[diffusion Monte Carlo on cohesion (with LDA's fixed nodes, against r²SCAN+rVV10)] SbAsSe3 (P2_1/c): DMC correction to the cohesive energy = -0.12 eV atom⁻¹
[r2SCAN meta-GGA] Sr3LaAu4 (Im-3m): theoretical density = 9.11 g/cm³, formation energy ΔE_cp relative to the most competing phases = 60 meV per atom, atomisation energy per atom = 3.65 eV atom⁻¹, N(E_F) = 0.71 per eV per atom
[HSE06 hybrid DFT] Te2O5 (tellurium pentoxide) (P2_1): theoretical minimum direct band gap = 3.50 eV
[HSE06 hybrid DFT] KLiSe (P4/nmm): theoretical minimum direct band gap = 3.64 eV
[r2SCAN meta-GGA] Fe6Al2B (Fm-3m): E_form = -0.1 eV atom⁻¹
[r2SCAN meta-GGA] Ca3Sn (Pnma): mean atomic volume = 32 Å3/atom
[r2SCAN meta-GGA] HfWSi (Pnma): elastic shear modulus = 119 GPa, tensile modulus = 301 GPa
[r2SCAN meta-GGA] Mg2Rh3Si (R-3m), (10-11)-oriented surface: work function φ = 3.5 eV
[r²SCAN+U] K2FeO4 (dipotassium ferrate) (Pnma): theoretical density = 2.89 g/cm³, formation energy ΔE_cp relative to the most competing phases = 73 meV per atom; vs experiment: density = 2.829 g/cm³
[r2SCAN meta-GGA] HfTa2AlC2 (P6_3/mmc): E_form = -0.8 eV atom⁻¹
[r²SCAN+DMFT at 600 K with a fixed double counting, paramagnetic] LaMg2Ni (Cmcm): E_g (DMFT, paramagnetic) = 0.0 eV, m*/m_DFT from DMFT = 1.05, γ per formula unit (DMFT) = 5.9 mJ/(mol K²), largest DMFT instantaneous on-site magnetic moment (z component) = 0.90 μB, largest long-time local moment (z component, paramagnetic DMFT) = 0.02 μB
[r2SCAN meta-GGA] La2CuSn6 (Amm2), (110)-oriented surface: specific surface energy = 0.8 J/m2
[r2SCAN meta-GGA] Sc2OS2 (C2/m): E_form = -2.7 eV atom⁻¹
[r2SCAN meta-GGA] YMnNi4 (F-43m): total magnetic moment per atom = 0.9 μB/atom
[r2SCAN meta-GGA] YMnB (P4/nmm), (001)-oriented surface: work function φ = 3.6 eV
[r²SCAN+rVV10] ordered AgInSe0.5S1.5 (C2), (101)-oriented surface: specific surface energy = 0.6 J/m2